Simulation summary

[MACE-MPA-0 (machine-learned potential)] MgY2Au (space group P4/mmm): arithmetic mean of the Voigt and Reuss shear moduli = 24.56 GPa, Hill-averaged Young's modulus = 63.77 GPa, C11 = 87.42 GPa, C12 = 47.32 GPa, C13 = 42.37 GPa, C33 = 54.34 GPa